First-principles data

| Crystal | Space group | System | Method | Result |
|---|---|---|---|---|
| BiGa2Rh4V4Sb | I-4 | - | r2SCAN meta-GGA | lowest optical phonon at the zone centre (negative if imaginary) 78.36 cm⁻¹ |
| Pb3Zn2Te5 | I-4m2 | - | GGA-PBEsol | lowest optical phonon at the zone centre (negative if imaginary) -26.70 cm⁻¹ |
| Hf3CN2 | P-62m | - | GGA-PBEsol | lowest optical phonon at the zone centre (negative if imaginary) 62.43 cm⁻¹ |
| HgAl4As4Se | R3m | - | PET-OMAD-S+D3(BJ) (machine-learned potential) | lowest optical phonon at the zone centre (negative if imaginary) 22.16 cm⁻¹ |
| Al2In2PAs3 | P-4m2 | biaxial ε_∥ = -1%, (110) plane | PBEsol+D4 | lowest optical phonon at the zone centre (negative if imaginary) 52.69 cm⁻¹ |
| SrLi4P2 | R-3m | - | GGA-PBEsol | lowest optical phonon at the zone centre (negative if imaginary) 118.4 cm⁻¹; mean lattice thermal conductivity at 300 K 3.778 W/(m K); lattice thermal conductivity across the c axis at 300 K 4.242 W/(m K); lattice thermal conductivity along the c axis at 300 K 2.851 W/(m K); mean lattice thermal conductivity at 300 K with a single isotope of each element 3.831 W/(m K) |
| In4SSe3Te2 | R3m | - | r2SCAN+D3(BJ) | lowest optical phonon at the zone centre (negative if imaginary) -62.33 cm⁻¹ |
| NiNbSi2 | P4/nmm | - | GGA-PBEsol | lowest optical phonon at the zone centre (negative if imaginary) 151.7 cm⁻¹ |